{"compound": "a-HfO2 with an OH site density of 6.7 sites/nm²", "system": "H2O adsorbed on a full inhibitor layer of iodoethane (bound by EtI → C2H5* + I*; 1.7 per nm²), 1.19 nm² cell", "method": "r2SCAN+rVV10", "remark": "one patch of a glass that a learned potential made", "d_min(O_molecule–Hf_surface) [Å]": 2.38, "Bader charge of the adsorbate [e]": 0.01}